Calculated properties

Task: estimate the RPBE result for a single Cu adatom on Cu(111) with a quarter monolayer of S (remark: not checked against measurements; the added element's arrangement is assumed).
Answer: lowest hopping diffusion barrier 0.553 eV